Simulation summary

| Formula | Space group | Theory | Theoretical direct band gap [eV] |
|---|---|---|---|
| Na3NbS2Se2 | Fmm2 | OFR2 | 1.579 |